First-principles data

ordered Zn1.5Cd0.5As2O7 (P1) by PBEsol (remark: doubtful: the cell and its end members may not have kept one structure) => energy of mixing from Zn2As2O7 and Cd2As2O7 in the P-1 structure 3.327 meV/atom